Formula  Case  Method  Remark  Result
amorphous InGaZnO4 of low density (4.75 g/cm³)  O atom (bonded to 1 Ga and 2 Zn; 3.09 Å from the defect) at two interstitial H from a split H2 (charge 0; as one H on metal and a hydroxyl; the metals nearest to either H are Zn at 1.6 Å, Ga at 2.5 Å, Zn at 2.5 Å, Ga at 3.2 Å and In at 3.7 Å)  DFT (r2SCAN)  not checked against measurements; a learned potential made the glass; with the core hole its sign may differ  O 1s binding energy shift in the initial-state approximation, relative to the O mean in the pristine film -0.55 eV; change in the atom's initial-state O 1s binding energy on introducing the defect -0.48 eV
gaseous CrCp(CO)(NO)⁻  doublet, anion of: carbonyl(cyclopentadienyl)(nitrosyl)chromium  ωB97X-D3(BJ)  -  spin population (Hirshfeld) of coordinated CO -0.20; Hirshfeld spin population of the NO ligand -0.89
Rh(111) (clean)  band of the antisymmetric C-H stretch of CH3 bonded to In (4 modes per cell) at the reacting site after the step InMe3 → InMe2* + Me*, 1.0 nm² cell  r2SCAN+rVV10  not checked against measurements; the product may have lower forms  infrared intensity I⊥ (per cell, field perpendicular to the surface plane) 6.6 km/mol
amorphous In-Ga-Zn-O (In:Ga:Zn = 1:2:1)  O atom (neighbours Ga at 1.80 Å (which has 5 O), In at 2.13 Å (5 O), In at 2.25 Å (4 O); 3.41 Å from the defect) at an O vacancy with one H 3.9 Å away (charge -1; as H on metal; the missing O was bonded to 2 Ga and 1 Zn; the metals nearest to the vacant site are Ga at 1.3 Å, Ga at 2.1 Å, In at 2.1 Å, Ga at 3.3 Å and Ga at 3.4 Å)  DFT (r2SCAN)  not checked against measurements; a learned potential made the glass; metals trap two of the electrons, and in HSE06 such forms are almost never as stable as charge +1; without the cell's charged background, about 0.2 eV higher per unit of positive charge; with the core hole its sign may differ  O 1s binding energy shift in the initial-state approximation, relative to the O mean in the pristine film -0.82 eV; change in the atom's initial-state O 1s binding energy on introducing the defect -0.49 eV